Simulation summary

Q: What does DFT-LDA give for Ba5SSe4 (Immm, no. 71) (+1.6% strain applied along the [010] axis)?
A: The elastic strain energy is 2.797 meV per atom and the stress along the uniaxial loading direction (positive for tension) is 1.621 GPa.

Task: estimate the HSE06 hybrid DFT result for the Zr-V-Al compound Zr2VAl3 (R-3m, no. 166) (-2.4% strain applied along the [0001] axis) (remark: doubtful).
Answer: elastic strain energy 7.177 meV per atom and stress along the uniaxial loading direction (positive for tension) -5.509 GPa